* free-standing (100) slab of tetragonal (P42/nmc) HfO2 with 16 cation layers, 3.6 x 3.6 x 5.2 Å reference cell for hkl, uncovered surfaces: r²SCAN+rVV10 (remark: not checked against measurements; the k-mesh can miss a band edge) bulk-referenced electron affinity (average of the two surfaces) 1.03 eV